[GGA-PBE] AuIn2 intermetallic (Fm-3m): density of states within about 0.2 eV of the Fermi level = 0.352 states/eV per atom, mean Fermi velocity = 11.57 10⁵ m/s, shear modulus (Hill average) = 17.86 GPa, Young's modulus (Hill average) = 48.14 GPa, elastic constant C11 = 74.32 GPa, elastic constant C12 = 42.06 GPa